First-principles data

We ran r²SCAN+U on CsCoF3 [C2/m] and found that its Bader partial charge averaged over Cs sites is 0.92 e, its Bader partial charge averaged over Co sites is 1.52 e and its Bader partial charge averaged over F sites is -0.81 e.

We ran r2SCAN meta-GGA on Cs2KAuF6 [Fm-3m, #225] and found that its Bader partial charge averaged over Cs sites is 0.93 e, its Bader partial charge averaged over K sites is 0.89 e, its Bader partial charge averaged over Au sites is 1.56 e and its Bader partial charge averaged over F sites is -0.72 e.

We ran r²SCAN+U on Rb2KU2O7 [Cmcm, #63] and found that its Bader partial charge averaged over Rb sites is 0.86 e, its Bader partial charge averaged over K sites is 0.85 e, its Bader partial charge averaged over U sites is 2.91 e and its Bader partial charge averaged over O sites is -1.20 e.

When La2Ni3Si5 [Ibam] is calculated with r2SCAN meta-GGA, the Bader partial charge averaged over La sites is 1.46 e, the Bader partial charge averaged over Ni sites is -0.64 e and the Bader partial charge averaged over Si sites is -0.20 e.

We ran r²SCAN+rVV10 on Cs6SnCl8 [R-3, #148] and found that its Bader partial charge averaged over Cs sites is 0.86 e, its Bader partial charge averaged over Sn sites is 1.32 e and its Bader partial charge averaged over Cl sites is -0.81 e.

When TlPd(SO4)2 [P-1] is calculated with r2SCAN meta-GGA, the Bader partial charge averaged over Tl sites is 0.89 e, the Bader partial charge averaged over Pd sites is 1.48 e, the Bader partial charge averaged over S sites is 4.04 e and the Bader partial charge averaged over O sites is -1.31 e.

We ran r²SCAN+U on BaCrP2O7 [P-1, #2] and found that its Bader partial charge averaged over Ba sites is 1.71 e, its Bader partial charge averaged over Cr sites is 1.53 e, its Bader partial charge averaged over P sites is 3.86 e and its Bader partial charge averaged over O sites is -1.57 e.

We ran r²SCAN+rVV10 on KFeZrSe3 [P21/m] and found that its Bader partial charge averaged over K sites is 0.82 e, its Bader partial charge averaged over Fe sites is 0.58 e, its Bader partial charge averaged over Zr sites is 1.91 e and its Bader partial charge averaged over Se sites is -1.10 e.

When CeZnSbO [P4/nmm, #129] is calculated with r2SCAN meta-GGA, the Bader partial charge averaged over Ce sites is 1.97 e, the Bader partial charge averaged over Zn sites is 0.35 e, the Bader partial charge averaged over Sb sites is -0.98 e and the Bader partial charge averaged over O sites is -1.35 e.

When Ti2Co3Si [P63/mmc] is calculated with r2SCAN meta-GGA, the Bader partial charge averaged over Ti sites is 1.40 e, the Bader partial charge averaged over Co sites is -0.86 e and the Bader partial charge averaged over Si sites is -0.22 e.

When BaGa2Si2 [Pnma] is calculated with r2SCAN meta-GGA, the Bader partial charge averaged over Ba sites is 1.29 e, the Bader partial charge averaged over Ga sites is 0.01 e and the Bader partial charge averaged over Si sites is -0.66 e.

We ran r2SCAN meta-GGA on Y2ScPd5Al2 [P4/mbm, #127] and found that its Bader partial charge averaged over Y sites is 1.72 e, its Bader partial charge averaged over Sc sites is 1.64 e, its Bader partial charge averaged over Pd sites is -1.62 e and its Bader partial charge averaged over Al sites is 1.51 e.